Computed values

DFT (r2SCAN) gives GdCo4B (P6/mmm, hexagonal) a PDOS(EF) of gadolinium 5d orbitals per eV per atom of Gd of 0.26, a PDOS(EF) of gadolinium 4f orbitals per eV per atom of Gd of 0.025, a PDOS(EF) of cobalt 3d orbitals per eV per atom of Co of 0.63 and a PDOS(EF) of boron 2p orbitals per eV per atom of B of 0.25.